Computed values

crystal; space group; system; theory; γ_surf [J/m^2]
monoclinic HgIn2PbCl4 (mercury indium lead chloride); C2/m; (010) facet, 4.3 Å thick; DFT (r2SCAN); 0.15